DFT results

CaSr₂BaTe₄ (No. 10) / PET-MAD-S 1.6+D3(BJ) (machine-learned potential) / lowest q = 0 optical phonon frequency ν_opt (minus sign if imaginary): 46.24 cm^-1 / average κL at 300 K: 4.628 W/(m K) / directionally averaged lattice thermal conductivity at 300 K without isotope scattering: 4.690 W/(m K)
B₂Al₄N₅As (No. 156) / HSE06 / lowest q = 0 optical phonon frequency ν_opt (minus sign if imaginary): 45.05 cm^-1
K2YO6Cl (Fm-3m) / vdW-DF-cx / lowest q = 0 optical phonon frequency ν_opt (minus sign if imaginary): 152.1 cm^-1
ordered MgAs₀.₅P₃.₅ (No. 1), biaxial ε∥ = -1%, (001) plane / PBEsol / lowest q = 0 optical phonon frequency ν_opt (minus sign if imaginary): 112.8 cm^-1
GeCl4 (C2/c), at 3 GPa / HSE06+D3(BJ) / lowest q = 0 optical phonon frequency ν_opt (minus sign if imaginary): 57.01 cm^-1
SiGeN2O (P1), +0.75% biaxial strain in the (001) plane / PBEsol / lowest q = 0 optical phonon frequency ν_opt (minus sign if imaginary): 141.6 cm^-1
GaIrRuCa₂Si (No. 25), [010]–[100] shear strain: +6.75% / PET-MAD-S 1.6 (machine-learned potential) / lowest q = 0 optical phonon frequency ν_opt (minus sign if imaginary): 123.3 cm^-1
PdO₂F (No. 20) / HSE06 / lowest q = 0 optical phonon frequency ν_opt (minus sign if imaginary): 93.18 cm^-1
InTi₃N (No. 47) / PBEsol / lowest q = 0 optical phonon frequency ν_opt (minus sign if imaginary): 116.0 cm^-1 / electron-phonon coupling constant λ: 0.545 / average distance an electron travels between collisions at 300 K: 3.036 nm
ZnCdSSe (No. 156) / Stillinger-Weber (force field) / lowest q = 0 optical phonon frequency ν_opt (minus sign if imaginary): 39.67 cm^-1
ZrRuCu2 (P4/mmm) / PBEsol / lowest q = 0 optical phonon frequency ν_opt (minus sign if imaginary): 146.9 cm^-1 / phonon-induced electrical resistivity parallel to the basal plane at 300 K: 12.01 μΩ-cm / c-axis electron-phonon resistivity at 300 K: 17.16 μΩ-cm / electron-phonon coupling constant λ: 0.096 / average distance an electron travels between collisions at 300 K: 27.32 nm
MgYSn2 (P4/mmm), +0.75% shear strain between [001] and [110] / HISS / lowest q = 0 optical phonon frequency ν_opt (minus sign if imaginary): 86.03 cm^-1
Al₆WNbNi₄ (No. 12) / PET-OMat-S (machine-learned potential) / lowest q = 0 optical phonon frequency ν_opt (minus sign if imaginary): 28.56 cm^-1
Mo₄WTa (No. 65) / EAM (force field) / lowest q = 0 optical phonon frequency ν_opt (minus sign if imaginary): 133.3 cm^-1
PdBaO₃ (No. 186), +2.4% uniaxial deformation along [112̄0], cell otherwise fixed / r2SCAN / lowest q = 0 optical phonon frequency ν_opt (minus sign if imaginary): 75.41 cm^-1 / average high-frequency dielectric constant: 5.202 / orientationally averaged refractive index in the long-wavelength limit: 2.281
rock-salt CaO, biaxial ε∥ = -2%, (110) plane / rigid-ion Morse (force field) / lowest q = 0 optical phonon frequency ν_opt (minus sign if imaginary): 384.2 cm^-1